Crystal, Space group, Method, Result
Au₂CaSb₂, P2₁/m, r2SCAN+rVV10, colour CIELAB (L*) 77; colour CIELAB (a*) 0.00; colour CIELAB (b*) 0.00; colour CIELAB (C*) 0.00
BiCmV₂O₈, I4̄m2, r2SCAN meta-GGA, hole mass (in the ab plane) 9.2 m_e; hole mass (along c) 3.5 m_e
MnLiK₂As₂, Ibam, r2SCAN+rVV10, formation energy -0.67 eV per atom
InAgTeSe, Cc, r2SCAN+rVV10, bulk modulus 49 GPa
Mn₂Si₄O₁₁, P1̄, r2SCAN+U, elastic constant (C24) -3.9 GPa; elastic constant (C25) -2.8 GPa; elastic constant (C26) 20.7 GPa; elastic constant (C34) -23.3 GPa; elastic constant (C35) -12.0 GPa; elastic constant (C36) 9.4 GPa
InCa₂S₄, P1̄, r2SCAN meta-GGA, theoretical least direct gap slope with log volume 0.08 eV; hydrostatic bulk modulus 38.4 GPa
ZnAu₆Cu₂, C2/m, r2SCAN meta-GGA, permittivity at 633 nm (ε1) -12; permittivity at 633 nm (ε2) 5.4
Ba3ZnIn, Cmcm, r2SCAN+rVV10, interband ε2 (3 eV) 4.4; interband ε2 (5 eV) 3.4
ordered Sr₀.₂₅Ca₀.₇₅TiO₃, Pm, r2SCAN meta-GGA, distance to the next valence band 0.02 eV
Ru₂YAs₂, I4/mmm, r2SCAN meta-GGA, volume 17.5 Å³ per atom
Cu₃K₂RbSb₂, R3̄m, r2SCAN+rVV10, "electrons per atom (filled shells, Rb 4p) 6.0; band centre from the valence band top (filled shells, Rb 4p) -11.82 eV; electrons per atom (filled shells, K 3p) 6.0; band centre from the valence band top (filled shells, K 3p) -14.30 eV; electrons per atom (filled shells, Cu 3d) 9.8; band centre from the valence band top (filled shells, Cu 3d) -1.82 eV"
Ir₂RhV, Cmcm, r2SCAN meta-GGA, reflectance (450 nm) 71 %; reflectance (550 nm) 69 %; reflectance (633 nm) 67 %; reflectance (650 nm) 67 %
nickel monosilicide, C2/m, r2SCAN meta-GGA, field gradient Vzz (Ni) 1.39 ×10²¹ V/m²; field gradient's asymmetry (Ni) 0.42; quadrupole coupling size (Ni) 5.43 MHz; highest NQR line (Ni) 2.79 MHz; field gradient Vzz (Si) 2.97 ×10²¹ V/m²; field gradient's asymmetry (Si) 0.82
AgHgBr3, Cmc21, r2SCAN+rVV10, mean Bader charge (Ag) 0.52 e; mean Bader charge (Hg) 0.70 e; mean Bader charge (Br) -0.41 e
strontium magnesium tetrafluoride, P2₁/c, r2SCAN meta-GGA, electron effective mass 0.55 electron masses
Y4Fe3C5, C2/m, r2SCAN meta-GGA, nearest neighbours (C–C) 1.35 Å; nearest neighbours (Fe–C) 1.82 Å; nearest neighbours (Y–C) 2.38 Å